Calculated properties

compound & method & remark & result \\
\hline
amorphous C32Si29N26H13 at 2.337 g/cm³ & r2SCAN+rVV10 & a learned potential made the glass & modulus of elasticity in tension 165 GPa; ⟨CN⟩ 3.36; average bond length 1.731 Å; formation energy E_f -0.260 eV/atom; hydrostatic pressure -4.0 GPa \\
a-Si₀.₇₅Ge₀.₂₅O₂ & r2SCAN+rVV10 & a learned potential made the glass & mass per unit volume 2.611 g/cm3; modulus of elasticity in tension 61.6 GPa; cation coordination number (mean) 4.00; average bond length 1.651 Å; formation energy E_f -2.65 eV/atom \\
a-Zn₀.₅₆Hf₀.₂₄Zr₀.₁₁In₀.₀₉O₁.₃₉₅ & r2SCAN with HSE06's shift & a learned potential made the glass & index of refraction at 633 nm 2.040 \\
a-As₄₃Si₂₆Te₃₁ & r2SCAN with HSE06's shift & a learned potential made the glass & index of refraction at 1550 nm 3.344 \\
a-Sn₀.₇₅Ge₀.₁₇In₀.₀₈O₁.₉₆ & r²SCAN & a learned potential made the glass & static dielectric constant 14.4 \\
a-Si₀.₆₆Al₀.₂₂Ca₀.₁₂OxNy (N/(N+O) = 0.42) & r²SCAN & a learned potential made the glass & static dielectric constant 8.67 \\
amorphous Si51H49 at 1.801 g/cm³ & r2SCAN+rVV10 & a learned potential made the glass & modulus of elasticity in tension 47.5 GPa; ⟨CN⟩ 3.99; average bond length 2.331 Å; formation energy E_f 0.158 eV/atom; hydrostatic pressure 2.4 GPa \\
a-As₃₄Ge₁₅Se₅₁ & r2SCAN+rVV10 & a learned potential made the glass & mass per unit volume 4.393 g/cm3; modulus of elasticity in tension 18.2 GPa; ⟨CN⟩ 2.64; average bond length 2.425 Å; formation energy E_f -0.0805 eV/atom \\
a-Sb₃₄Te₆₆ & r2SCAN+rVV10 & a learned potential made the glass & mass per unit volume 5.916 g/cm3; modulus of elasticity in tension 22.4 GPa; ⟨CN⟩ 2.58; average bond length 2.900 Å; formation energy E_f 0.00921 eV/atom \\
a-Si₀.₆₇N₀.₃₃ (ρ = 2.512 g/cm³) & r2SCAN+rVV10 & a learned potential made the glass & modulus of elasticity in tension 156 GPa; ⟨CN⟩ 3.62; average bond length 2.042 Å; formation energy E_f -0.431 eV/atom; hydrostatic pressure -3.3 GPa \\
amorphous As40Te31Se29 & r²SCAN & a learned potential made the glass & static dielectric constant 17.2 \\
amorphous Si33H30N29C8 at 2.342 g/cm³ & r2SCAN+rVV10 & a learned potential made the glass & modulus of elasticity in tension 139 GPa; average bond length 1.785 Å; formation energy E_f -0.559 eV/atom; hydrostatic pressure -0.086 GPa \\
amorphous As42Ge21Te37 & r²SCAN & a learned potential made the glass & static dielectric constant 18.8 \\
amorphous As7Se60S33 & r2SCAN+rVV10 & a learned potential made the glass & mass per unit volume 3.480 g/cm3; modulus of elasticity in tension 10.4 GPa; ⟨CN⟩ 2.07; average bond length 2.275 Å; formation energy E_f 0.0792 eV/atom \\
a-Si-H-N (40 at.% H and 10 at.% N, balance Si, ρ = 1.798 g/cm³) & r²SCAN & a learned potential made the glass & static dielectric constant 8.54 \\
a-Si₀.₆₅Mg₀.₂₈Zr₀.₀₇O₁.₇₂ & r²SCAN & a learned potential made the glass & static dielectric constant 6.21 \\
a-La₀.₆₉Hf₀.₂₆Zr₀.₀₅O₁.₆₅₅ & r2SCAN with HSE06's shift & a learned potential made the glass & calculated band gap energy by the Tauc method 5.30 eV; index of refraction at 633 nm 2.063 \\
a-As₂₉Se₄₀Te₃₁ & r2SCAN+rVV10 & a learned potential made the glass & mass per unit volume 4.916 g/cm3; modulus of elasticity in tension 15.6 GPa; formation energy E_f 0.0292 eV/atom \\
a-Si₀.₆₅Ba₀.₃₅OxNy (N/(N+O) = 0.33) & r2SCAN with HSE06's shift & a learned potential made the glass & calculated band gap energy by the Tauc method 4.66 eV; index of refraction at 633 nm 1.768 \\
amorphous Ge22Te69S9 & r2SCAN with HSE06's shift & a learned potential made the glass & index of refraction at 1550 nm 4.143 \\
a-Sn₀.₆₅In₀.₂₉W₀.₀₆O₁.₉₁₅ & r2SCAN with HSE06's shift & a learned potential made the glass & index of refraction at 633 nm 2.095 \\
a-Zn₀.₄₂Sn₀.₂₇W₀.₁₈Si₀.₁₃O₁.₇₆ & r2SCAN+rVV10 & a learned potential made the glass & mass per unit volume 5.700 g/cm3; modulus of elasticity in tension 80.2 GPa; cation coordination number (mean) 4.82; average bond length 1.944 Å; formation energy E_f -1.99 eV/atom \\
a-As₇Ge₃₃Se₆₀ & HSE & a learned potential made the glass & calculated band gap excluding tail states 2.18 eV \\
a-Hf₀.₆₆Zr₀.₁₉La₀.₁₅O₁.₉₂₅ & r²SCAN & a learned potential made the glass & static dielectric constant 18.1 \\